Relaxed structures from a DFT study of the etch step (*Ge)(*Si)SiCl2 + Cl(g) → (*Si)SiCl3 + *Ge• (Cl• breaking the Si-Ge back bond, from the Si side; once the site has reacted with 1 Cl2) on Si0.5Ge0.5(100)-(2×1), with one Cl on each dimer atom

They can include metastable forms and reference structures, such as a clean host or a free molecule. Learned potentials proposed many of the starting structures, and made any amorphous part.

A slab (Cl11Ge28H16Si28, net moment 1 μB), relaxed in r2SCAN+rVV10 with the first 32 atoms held:
83
Lattice="11.0667 0 0 0 11.0667 0 0 0 27.5" pbc="T T F"
H 3.596 0.844 6.008
H 9.13 0.837 6.005
H 4.705 1.918 6.013
H 10.255 1.961 6.027
H 0.814 3.578 6.035
H 6.37 3.603 6.013
H 1.926 4.693 6.019
H 7.489 4.716 6.039
H 9.122 6.337 6.039
H 3.593 6.367 6
H 4.722 7.495 6.027
H 10.248 7.492 6.04
H 0.82 9.111 6.042
H 6.348 9.117 6.04
H 1.931 10.231 6.012
H 7.464 10.232 6.009
Ge 2.767 0 6.954
Ge 8.3 0 6.954
Si 0 2.767 6.954
Ge 5.533 2.767 6.954
Ge 2.767 5.533 6.954
Si 8.3 5.533 6.954
Si 0 8.3 6.954
Si 5.533 8.3 6.954
Si 1.383 1.383 8.337
Ge 6.917 1.383 8.337
Si 4.15 4.15 8.337
Ge 9.683 4.15 8.337
Si 1.383 6.917 8.337
Si 6.917 6.917 8.337
Ge 4.15 9.683 8.337
Ge 9.683 9.683 8.337
Si 2.741 2.796 9.662
Si 0.033 5.526 9.685
Ge 5.538 5.54 9.721
Ge 2.745 8.289 9.734
Si 8.267 8.275 9.703
Si 5.549 11.06 9.706
Ge 11.065 0.045 9.758
Ge 8.329 2.735 9.776
Ge 4.14 1.397 11.012
Ge 9.659 6.858 11.049
Si 1.365 4.138 11.059
Si 6.946 4.162 11.056
Si 1.385 9.699 11.066
Ge 6.908 9.68 11.136
Si 9.697 1.391 11.217
Ge 4.166 6.944 11.203
Ge 5.527 2.856 12.408
Ge 10.999 8.371 12.395
Si 2.801 11.033 12.365
Si 0.067 2.771 12.496
Si 8.312 5.417 12.45
Ge 2.666 5.531 12.526
Ge 8.299 0.004 12.636
Si 5.558 8.329 12.614
Si 1.44 1.302 13.735
Si 7.023 6.852 13.779
Ge 4.122 4.176 13.893
Ge 1.249 6.975 13.887
Si 4.086 9.738 13.884
Ge 6.729 1.428 13.958
Ge 9.734 4.077 13.965
Si 9.735 9.673 13.984
Si 0.525 10.655 15.047
Ge 3.219 2.229 15.061
Si 5.576 5.607 15.113
Ge 8.829 7.733 15.116
Ge 2.182 8.882 15.097
Si 4.914 0.455 15.168
Si 10.578 5.995 15.181
Ge 8.441 2.42 15.439
Cl 8.544 0.226 16.091
Cl 4.654 7.048 16.208
Cl 6.503 4.413 16.5
Cl 0.453 0.238 16.989
Cl 5.252 0.005 17.13
Cl 2.551 2.765 17.076
Cl 0.141 5.687 17.091
Cl 8.187 8.079 17.151
Cl 2.306 8.618 17.248
Cl 9.051 3.026 17.432
Cl 3.506 4.757 18.563

A slab (Cl11Ge28H16Si28, net moment 1 μB), relaxed in r2SCAN+rVV10 with the first 32 atoms held:
83
Lattice="11.0667 0 0 0 11.0667 0 0 0 27.5" pbc="T T F"
H 3.596 0.844 6.008
H 9.13 0.837 6.005
H 4.705 1.918 6.013
H 10.255 1.961 6.027
H 0.814 3.578 6.035
H 6.37 3.603 6.013
H 1.926 4.693 6.019
H 7.489 4.716 6.039
H 9.122 6.337 6.039
H 3.593 6.367 6
H 4.722 7.495 6.027
H 10.248 7.492 6.04
H 0.82 9.111 6.042
H 6.348 9.117 6.04
H 1.931 10.231 6.012
H 7.464 10.232 6.009
Ge 2.767 0 6.954
Ge 8.3 0 6.954
Si 0 2.767 6.954
Ge 5.533 2.767 6.954
Ge 2.767 5.533 6.954
Si 8.3 5.533 6.954
Si 0 8.3 6.954
Si 5.533 8.3 6.954
Si 1.383 1.383 8.337
Ge 6.917 1.383 8.337
Si 4.15 4.15 8.337
Ge 9.683 4.15 8.337
Si 1.383 6.917 8.337
Si 6.917 6.917 8.337
Ge 4.15 9.683 8.337
Ge 9.683 9.683 8.337
Si 2.739 2.798 9.662
Si 0.025 5.53 9.69
Ge 5.538 5.542 9.721
Ge 2.743 8.292 9.735
Si 8.267 8.275 9.707
Si 5.552 11.051 9.704
Ge -0.001 0.045 9.76
Ge 8.335 2.735 9.773
Ge 4.137 1.383 10.996
Si 6.955 4.164 11.048
Si 1.36 4.142 11.055
Ge 9.652 6.861 11.065
Si 1.385 9.701 11.071
Ge 6.908 9.675 11.144
Si 9.699 1.392 11.219
Ge 4.163 6.948 11.202
Ge 5.544 2.831 12.37
Ge 11.002 8.373 12.408
Si 2.797 11.041 12.368
Si 0.069 2.774 12.497
Si 8.293 5.421 12.471
Ge 2.662 5.536 12.521
Ge 8.304 0.003 12.641
Si 5.551 8.326 12.626
Si 1.446 1.316 13.742
Ge 4.122 4.128 13.824
Si 6.996 6.848 13.82
Ge 1.257 6.98 13.904
Si 4.088 9.752 13.885
Ge 6.73 1.425 13.952
Ge 9.738 4.087 13.967
Si 9.736 9.677 13.996
Ge 3.212 2.25 15.077
Si 5.521 5.55 15.093
Ge 8.813 7.743 15.129
Ge 2.183 8.906 15.106
Si 0.523 10.679 15.051
Si 4.906 0.474 15.173
Si 10.572 6.011 15.191
Ge 8.453 2.427 15.442
Cl 8.555 0.25 16.114
Cl 4.438 6.823 16.243
Cl 6.41 4.308 16.487
Cl 0.492 0.322 16.973
Cl 2.734 2.982 17.049
Cl 5.265 0.013 17.126
Cl 0.117 5.73 17.113
Cl 8.148 8.08 17.153
Cl 2.331 8.687 17.261
Cl 9.038 3.079 17.423
Cl 6.289 5.478 19.168

A slab (Cl11Ge28H16Si28, net moment 1 μB), relaxed in r2SCAN+rVV10 with the first 32 atoms held:
83
Lattice="11.0667 0 0 0 11.0667 0 0 0 27.5" pbc="T T F"
H 3.596 0.844 6.008
H 9.13 0.837 6.005
H 4.705 1.918 6.013
H 10.255 1.961 6.027
H 0.814 3.578 6.035
H 6.37 3.603 6.013
H 1.926 4.693 6.019
H 7.489 4.716 6.039
H 9.122 6.337 6.039
H 3.593 6.367 6
H 4.722 7.495 6.027
H 10.248 7.492 6.04
H 0.82 9.111 6.042
H 6.348 9.117 6.04
H 1.931 10.231 6.012
H 7.464 10.232 6.009
Ge 2.767 0 6.954
Ge 8.3 0 6.954
Si 0 2.767 6.954
Ge 5.533 2.767 6.954
Ge 2.767 5.533 6.954
Si 8.3 5.533 6.954
Si 0 8.3 6.954
Si 5.533 8.3 6.954
Si 1.383 1.383 8.337
Ge 6.917 1.383 8.337
Si 4.15 4.15 8.337
Ge 9.683 4.15 8.337
Si 1.383 6.917 8.337
Si 6.917 6.917 8.337
Ge 4.15 9.683 8.337
Ge 9.683 9.683 8.337
Si 5.527 0.007 9.7
Si 2.749 2.797 9.697
Si 0.048 5.504 9.692
Ge 5.525 5.532 9.72
Ge 2.743 8.289 9.732
Si 8.267 8.286 9.673
Ge 0.002 0.047 9.76
Ge 8.337 2.742 9.773
Si 6.934 4.15 11.048
Ge 9.665 6.874 10.99
Ge 4.156 1.4 11.07
Si 1.355 4.119 11.122
Si 1.406 9.714 11.068
Ge 6.884 9.67 11.079
Si 9.725 1.42 11.216
Ge 4.134 6.919 11.202
Si 2.735 0.024 12.417
Si 8.229 5.54 12.363
Ge 0.014 8.286 12.351
Ge 5.659 2.77 12.48
Ge 8.329 11.023 12.521
Si 0.021 2.794 12.602
Ge 2.718 5.47 12.6
Si 5.498 8.369 12.552
Si 6.943 6.946 13.722
Si 9.756 9.617 13.794
Si 4.095 9.793 13.843
Si 1.399 1.318 13.915
Ge 4.227 4.077 13.937
Ge 9.618 4.316 13.886
Ge 6.972 1.317 14.019
Ge 1.294 6.954 13.964
Ge 8.745 7.844 15.031
Si 5.603 5.632 15.097
Ge 2.21 8.931 15.082
Si 0.398 10.562 15.058
Si 5.047 0.416 15.167
Ge 3.307 2.169 15.16
Si 10.486 6.13 15.186
Ge 8.611 2.634 15.429
Cl 10.773 2.483 16.08
Cl 4.397 6.829 16.212
Cl 6.834 4.782 16.507
Cl 8.001 8.348 16.994
Cl 10.776 10.572 16.991
Cl 5.365 10.854 17.08
Cl 2.899 2.707 17.211
Cl 10.858 5.766 17.152
Cl 2.468 8.893 17.273
Cl 7.949 2.093 17.43
Cl 2.547 6.908 19.098

A slab (Cl11Ge28H16Si28, net moment 1 μB), relaxed in r2SCAN+rVV10 with the first 32 atoms held:
83
Lattice="11.0667 0 0 0 11.0667 0 0 0 27.5" pbc="T T F"
H 3.596 0.844 6.008
H 9.13 0.837 6.006
H 4.704 1.918 6.013
H 10.255 1.961 6.027
H 0.814 3.578 6.035
H 6.37 3.603 6.013
H 1.926 4.693 6.019
H 7.489 4.716 6.039
H 9.122 6.337 6.039
H 3.593 6.368 6
H 4.722 7.494 6.027
H 10.248 7.492 6.04
H 0.82 9.111 6.042
H 6.348 9.117 6.04
H 1.931 10.231 6.012
H 7.464 10.232 6.009
Ge 2.767 0 6.954
Ge 8.3 0 6.954
Si 0 2.767 6.954
Ge 5.533 2.767 6.954
Ge 2.767 5.533 6.954
Si 8.3 5.533 6.954
Si 0 8.3 6.954
Si 5.533 8.3 6.954
Si 1.383 1.383 8.337
Ge 6.917 1.383 8.337
Si 4.15 4.15 8.337
Ge 9.683 4.15 8.337
Si 1.383 6.917 8.337
Si 6.917 6.917 8.337
Ge 4.15 9.683 8.337
Ge 9.683 9.683 8.337
Si 2.734 2.799 9.667
Si 0.003 5.531 9.706
Ge 5.534 5.547 9.729
Ge 2.772 8.281 9.727
Si 8.264 8.27 9.683
Si 5.55 11.037 9.704
Ge 0.01 0.043 9.754
Ge 8.327 2.762 9.777
Ge 4.137 1.378 10.992
Si 1.431 9.704 11.043
Si 1.342 4.136 11.068
Si 6.944 4.187 11.078
Ge 9.607 6.88 11.078
Ge 6.885 9.605 11.123
Si 9.704 1.405 11.189
Ge 4.183 6.958 11.23
Ge 0.03 8.321 12.346
Ge 5.589 2.771 12.367
Si 2.795 11.053 12.382
Si 0.025 2.784 12.52
Ge 2.705 5.505 12.509
Si 8.184 5.533 12.538
Ge 8.352 10.976 12.506
Si 5.548 8.334 12.716
Si 1.433 1.332 13.754
Ge 6.844 1.255 13.826
Ge 4.212 4.141 13.806
Si 9.843 9.675 13.834
Ge 9.693 4.24 13.888
Ge 1.329 6.957 13.9
Si 4.11 9.807 13.935
Si 6.95 6.93 14.077
Ge 3.224 2.289 15.008
Si 0.531 10.66 15.035
Si 4.958 0.583 15.144
Ge 8.185 2.771 15.141
Ge 8.966 7.88 15.096
Ge 2.215 8.892 15.09
Si 10.6 6.053 15.165
Cl 6.359 3.748 15.899
Si 5.959 6.617 16.225
Cl 4.088 5.82 16.484
Cl 5.672 8.619 16.567
Cl 0.353 0.09 17.003
Cl 9.008 2.13 17.006
Cl 2.602 2.806 17.015
Cl 5.413 0.529 17.144
Cl 11.051 5.535 17.089
Cl 8.972 8.727 17.098
Cl 2.384 8.542 17.218
Cl 7.156 6.064 17.783

A slab (Cl11Ge28H16Si28, net moment 1 μB), relaxed in r2SCAN+rVV10 with the first 32 atoms held:
83
Lattice="11.0667 0 0 0 11.0667 0 0 0 27.5" pbc="T T F"
H 3.596 0.844 6.008
H 9.13 0.837 6.005
H 4.705 1.918 6.013
H 10.255 1.961 6.027
H 0.814 3.578 6.035
H 6.37 3.603 6.013
H 1.926 4.693 6.019
H 7.489 4.716 6.039
H 9.122 6.337 6.039
H 3.593 6.367 6
H 4.722 7.495 6.027
H 10.248 7.492 6.04
H 0.82 9.111 6.042
H 6.348 9.117 6.04
H 1.931 10.231 6.012
H 7.464 10.232 6.009
Ge 2.767 0 6.954
Ge 8.3 0 6.954
Si 0 2.767 6.954
Ge 5.533 2.767 6.954
Ge 2.767 5.533 6.954
Si 8.3 5.533 6.954
Si 0 8.3 6.954
Si 5.533 8.3 6.954
Si 1.383 1.383 8.337
Ge 6.917 1.383 8.337
Si 4.15 4.15 8.337
Ge 9.683 4.15 8.337
Si 1.383 6.917 8.337
Si 6.917 6.917 8.337
Ge 4.15 9.683 8.337
Ge 9.683 9.683 8.337
Si 2.734 2.799 9.668
Si 0.003 5.531 9.706
Ge 5.534 5.547 9.73
Ge 2.772 8.281 9.727
Si 8.264 8.27 9.684
Si 5.55 11.038 9.704
Ge 0.011 0.043 9.755
Ge 8.327 2.763 9.777
Ge 4.137 1.378 10.993
Si 1.431 9.704 11.042
Si 1.341 4.136 11.068
Si 6.944 4.186 11.079
Ge 9.607 6.879 11.078
Ge 6.884 9.605 11.123
Si 9.703 1.405 11.189
Ge 4.182 6.958 11.23
Ge 0.031 8.321 12.345
Ge 5.59 2.77 12.369
Si 2.794 11.053 12.382
Si 0.024 2.785 12.519
Ge 2.704 5.506 12.509
Si 8.183 5.532 12.54
Ge 8.351 10.976 12.506
Si 5.548 8.335 12.717
Si 1.433 1.332 13.753
Ge 6.846 1.254 13.83
Ge 4.209 4.141 13.804
Si 9.842 9.674 13.832
Ge 9.693 4.239 13.89
Ge 1.329 6.958 13.9
Si 4.109 9.808 13.935
Si 6.95 6.931 14.078
Ge 3.222 2.29 15.009
Si 0.527 10.662 15.033
Si 4.957 0.583 15.146
Ge 8.186 2.773 15.147
Ge 8.966 7.88 15.096
Ge 2.214 8.895 15.09
Si 10.6 6.054 15.165
Cl 6.354 3.751 15.888
Si 5.956 6.619 16.225
Cl 4.083 5.823 16.481
Cl 5.671 8.62 16.567
Cl 0.339 0.095 16.999
Cl 9.002 2.153 17.023
Cl 2.601 2.807 17.016
Cl 5.41 0.53 17.146
Cl 11.051 5.54 17.089
Cl 8.97 8.723 17.099
Cl 2.382 8.55 17.218
Cl 7.148 6.061 17.784
